Computed values

Crystal	Space group	System	Method	Remark	Sc 2p BE shift referenced to the scandium-on-gallium defect with charge 0 [eV]
wurtzite gallium nitride	P6_3mc, #186	Sc at the Ga position paired with interstitial N, charge -1, atom: Sc with 5 N at 1.99 to 2.12 Å, part of the defect	PBEsol ΔSCF on r2SCAN geometries	such values missed their lab check, which had only other elements	-1.23